First-principles data

crystal  case  theory  remark  result
gas-phase ligand exchange Sb(N(CH3)2)3 + AlCl3 → Sb(N(CH3)2)2Cl + Al(N(CH3)2)Cl2  -  r2SCAN-D4//ωB97X-D3(BJ)  not checked against measurements  ΔH of reaction at 298 K -33.7 kJ mol⁻¹
the gas-phase protolysis NbHF4 + H2 → NbH2F3 + HF  -  r2SCAN-D4//ωB97X-D3(BJ)  the same calculation in ωB97M-V missed its lab check on transition metals' reaction enthalpies  ΔH of reaction at 298 K 178.1 kJ mol⁻¹
gas-phase ligand exchange Ir(hfac)(CO)2 + SiH2Cl2 → IrCl(CO)2 + SiH2ClOC(CF3)(CHC(CF3)(O))  hfac: hexafluoroacetylacetonate  PBE0-D3(BJ)//ωB97X-D3(BJ)  not checked against measurements  ΔH of reaction at 298 K 114.3 kJ mol⁻¹
oxidative addition reaction Ru(CO)₄ + GeH₄ → RuH(GeH₃)(CO)₄ in the gas phase  -  ωB97M-V//ωB97X-D3(BJ)  this method missed its lab check on transition metals' reaction enthalpies  ΔH of reaction at 298 K -162.3 kJ mol⁻¹; ΔG of reaction at 100 °C and 1 bar -106.2 kJ mol⁻¹; ΔG of reaction at 200 °C and 1 bar -90.8 kJ mol⁻¹; ΔG of reaction at 300 °C and 1 bar -75.5 kJ mol⁻¹; ΔG of reaction at 400 °C and 1 bar -60.4 kJ mol⁻¹
gas-phase protolysis Nb((CH3)3CN)(N(CH3)2)3 + (CH3)3CNH2 → Nb((CH3)3CNH)((CH3)3CN)(N(CH3)2)2 + HN(CH3)2  -  PW6B95-D3(BJ)//ωB97X-D3(BJ)  the same calculation in ωB97M-V missed its lab check on transition metals' reaction enthalpies  ΔH of reaction at 298 K -1.5 kJ mol⁻¹
WO(CH₃O)₂Cl₂ + CH₃OH → WO(CH₃O)₃Cl + HCl (gas-phase protonolysis)  -  PW6B95-D3(BJ)//ωB97X-D3(BJ)  the same calculation in ωB97M-V missed its lab check on transition metals' reaction enthalpies  ΔH of reaction at 298 K 10.2 kJ mol⁻¹